Within DFT-r2SCAN, PtCuLa4Ba2O10 (Cmmm) is found to have an upper limit of the phonon spectrum of 703 cm^-1, a phonon band center of 253 cm^-1, a first-moment Debye temperature of 485 K, a maximum phonon gap width Δω_max of 0 cm^-1, a zero-point vibrational energy of 47.0 meV atom⁻¹ and a specific isochoric heat capacity cv at T = 298 K of 0.309 kJ/(kg K). C15 Co2Ti was studied in DFT-r2SCAN, where its upper limit of the phonon spectrum equals 373 cm^-1, its phonon band center equals 201 cm^-1, its first-moment Debye temperature equals 385 K, its maximum phonon gap width Δω_max equals 0 cm^-1, its zero-point vibrational energy equals 37.3 meV atom⁻¹ and its specific isochoric heat capacity cv at T = 298 K equals 0.414 kJ/(kg K). Nb6Mg3O11 (P-3m1) was studied in DFT-r2SCAN, where its upper limit of the phonon spectrum equals 736 cm^-1, its highest zone-center longitudinal optical phonon frequency equals 731 cm^-1, its phonon band center equals 371 cm^-1, its first-moment Debye temperature equals 711 K, its maximum phonon gap width Δω_max equals 0 cm^-1 and its zero-point vibrational energy equals 68.9 meV atom⁻¹. C6H4N10S2Zn (C2/c) was studied in r2SCAN+rVV10, where its upper limit of the phonon spectrum equals 3267 cm^-1, its highest zone-center longitudinal optical phonon frequency equals 3267 cm^-1, its phonon band center equals 839 cm^-1, its first-moment Debye temperature equals 1610 K, its maximum phonon gap width Δω_max equals 1046 cm^-1 and its zero-point vibrational energy equals 156.0 meV atom⁻¹. Within DFT-r2SCAN, Dy2EuS4 (Pnma) (remark: may be too low, without LO-TO splitting) is found to have an upper limit of the phonon spectrum of 342 cm^-1. Within DFT-r2SCAN, Cu2SrSiS4 (I-42m) is found to have an upper limit of the phonon spectrum of 552 cm^-1, a highest zone-center longitudinal optical phonon frequency of 552 cm^-1, a phonon band center of 211 cm^-1, a first-moment Debye temperature of 405 K, a maximum phonon gap width Δω_max of 106 cm^-1 and a zero-point vibrational energy of 39.3 meV atom⁻¹. ordered NiGe0.5Si0.5 (P21/m) was studied in DFT-r2SCAN, where its upper limit of the phonon spectrum equals 398 cm^-1, its phonon band center equals 222 cm^-1, its first-moment Debye temperature equals 427 K, its maximum phonon gap width Δω_max equals 11 cm^-1, its zero-point vibrational energy equals 41.4 meV atom⁻¹ and its specific isochoric heat capacity cv at T = 298 K equals 0.412 kJ/(kg K). YCuS2 (P212121) was studied in DFT-r2SCAN, where its upper limit of the phonon spectrum equals 364 cm^-1, its phonon band center equals 180 cm^-1, its first-moment Debye temperature equals 345 K, its maximum phonon gap width Δω_max equals 0 cm^-1, its zero-point vibrational energy equals 33.4 meV atom⁻¹ and its specific isochoric heat capacity cv at T = 298 K equals 0.428 kJ/(kg K). Within r2SCAN+rVV10, ScAgP2Se6 (P-31c) is found to have an upper limit of the phonon spectrum of 484 cm^-1, a phonon band center of 183 cm^-1, a first-moment Debye temperature of 351 K, a maximum phonon gap width Δω_max of 108 cm^-1, a zero-point vibrational energy of 34.0 meV atom⁻¹ and a specific isochoric heat capacity cv at T = 298 K of 0.331 kJ/(kg K). Within r2SCAN+rVV10, lithium ammonium monofluorophosphate (NH4LiPO3F) (P21/c) is found to have an upper limit of the phonon spectrum of 3387 cm^-1, a highest zone-center longitudinal optical phonon frequency of 3387 cm^-1, a phonon band center of 954 cm^-1, a first-moment Debye temperature of 1829 K, a maximum phonon gap width Δω_max of 1302 cm^-1 and a zero-point vibrational energy of 177.3 meV atom⁻¹. Pt2Eu (Fd-3m) was studied in DFT-r2SCAN, where its upper limit of the phonon spectrum equals 206 cm^-1, its phonon band center equals 104 cm^-1, its first-moment Debye temperature equals 200 K, its maximum phonon gap width Δω_max equals 9 cm^-1, its zero-point vibrational energy equals 19.4 meV atom⁻¹ and its specific isochoric heat capacity cv at T = 298 K equals 0.135 kJ/(kg K). CaMg2MnS4 (I4/mmm) was studied in DFT-r2SCAN, where its upper limit of the phonon spectrum equals 386 cm^-1, its highest zone-center longitudinal optical phonon frequency equals 386 cm^-1, its phonon band center equals 200 cm^-1, its first-moment Debye temperature equals 384 K, its maximum phonon gap width Δω_max equals 0 cm^-1 and its zero-point vibrational energy equals 37.2 meV atom⁻¹. cesium hexafluoroniobate (CsNbF6) (R-3) was studied in DFT-r2SCAN, where its upper limit of the phonon spectrum equals 681 cm^-1, its highest zone-center longitudinal optical phonon frequency equals 681 cm^-1, its phonon band center equals 252 cm^-1, its first-moment Debye temperature equals 484 K, its maximum phonon gap width Δω_max equals 279 cm^-1 and its zero-point vibrational energy equals 46.9 meV atom⁻¹. Within DFT-r2SCAN, LiSrP (P63/mmc) is found to have an upper limit of the phonon spectrum of 447 cm^-1, a highest zone-center longitudinal optical phonon frequency of 447 cm^-1, a phonon band center of 221 cm^-1, a first-moment Debye temperature of 424 K, a maximum phonon gap width Δω_max of 91 cm^-1 and a zero-point vibrational energy of 41.1 meV atom⁻¹. Ru3AgO12 (R3c) was studied in DFT-r2SCAN (remark: has imaginary modes; may be too low, without LO-TO splitting), where its upper limit of the phonon spectrum equals 971 cm^-1. Within r2SCAN+rVV10, Cd2As3I (C2/c) is found to have an upper limit of the phonon spectrum of 270 cm^-1, a phonon band center of 131 cm^-1, a first-moment Debye temperature of 251 K, a maximum phonon gap width Δω_max of 21 cm^-1, a zero-point vibrational energy of 24.3 meV atom⁻¹ and a specific isochoric heat capacity cv at T = 298 K of 0.248 kJ/(kg K). C16H14K2N6O5 (C2) was studied in r2SCAN+rVV10, where its upper limit of the phonon spectrum equals 3460 cm^-1, its highest zone-center longitudinal optical phonon frequency equals 3460 cm^-1, its phonon band center equals 1029 cm^-1, its first-moment Debye temperature equals 1974 K, its maximum phonon gap width Δω_max equals 1354 cm^-1 and its zero-point vibrational energy equals 191.4 meV atom⁻¹. VSrO3 (P-1) was studied in r2SCAN+U, where its upper limit of the phonon spectrum equals 881 cm^-1, its highest zone-center longitudinal optical phonon frequency equals 881 cm^-1, its phonon band center equals 346 cm^-1, its first-moment Debye temperature equals 664 K, its maximum phonon gap width Δω_max equals 50 cm^-1 and its zero-point vibrational energy equals 64.3 meV atom⁻¹. Within DFT-r2SCAN, T2-Al2MgC2 (P-3m1) is found to have an upper limit of the phonon spectrum of 839 cm^-1, a highest zone-center longitudinal optical phonon frequency of 839 cm^-1, a phonon band center of 434 cm^-1, a first-moment Debye temperature of 832 K, a maximum phonon gap width Δω_max of 0 cm^-1 and a zero-point vibrational energy of 80.6 meV atom⁻¹. Within DFT-r2SCAN, Ta3Bi2S6 (P63/mcm) is found to have an upper limit of the phonon spectrum of 399 cm^-1, a phonon band center of 221 cm^-1, a first-moment Debye temperature of 424 K, a maximum phonon gap width Δω_max of 109 cm^-1, a zero-point vibrational energy of 41.1 meV atom⁻¹ and a specific isochoric heat capacity cv at T = 298 K of 0.212 kJ/(kg K). Within r2SCAN+rVV10, Zr(NH3)F4 (P-1) is found to have an upper limit of the phonon spectrum of 3577 cm^-1, a highest zone-center longitudinal optical phonon frequency of 3577 cm^-1, a phonon band center of 812 cm^-1, a first-moment Debye temperature of 1557 K, a maximum phonon gap width Δω_max of 1708 cm^-1 and a zero-point vibrational energy of 151.0 meV atom⁻¹. Within r2SCAN+rVV10, In2BaSe2S2 (Cccm) is found to have an upper limit of the phonon spectrum of 342 cm^-1, a phonon band center of 151 cm^-1, a first-moment Debye temperature of 289 K, a maximum phonon gap width Δω_max of 31 cm^-1, a zero-point vibrational energy of 28.0 meV atom⁻¹ and a specific isochoric heat capacity cv at T = 298 K of 0.280 kJ/(kg K). Within DFT-r2SCAN, MgMnN2 (R-3m) is found to have an upper limit of the phonon spectrum of 714 cm^-1, a phonon band center of 427 cm^-1, a first-moment Debye temperature of 819 K, a maximum phonon gap width Δω_max of 0 cm^-1, a zero-point vibrational energy of 79.4 meV atom⁻¹ and a specific isochoric heat capacity cv at T = 298 K of 0.654 kJ/(kg K). Within DFT-r2SCAN, CaBiO2Cl (P21/m) is found to have an upper limit of the phonon spectrum of 621 cm^-1, a highest zone-center longitudinal optical phonon frequency of 621 cm^-1, a phonon band center of 250 cm^-1, a first-moment Debye temperature of 479 K, a maximum phonon gap width Δω_max of 0 cm^-1 and a zero-point vibrational energy of 46.5 meV atom⁻¹.